First-principles data

We ran r2SCAN on Au6Cu5In in P2/m and found that its cell length a is 4.499 Å, its b-axis lattice constant is 6.134 Å, its c-axis lattice parameter is 6.784 Å, its ρ is 14.55 g/cm3, its ⟨d$_{NN}$⟩ is 2.661 Å and its conventional unit-cell parameter β is 100.3 degrees.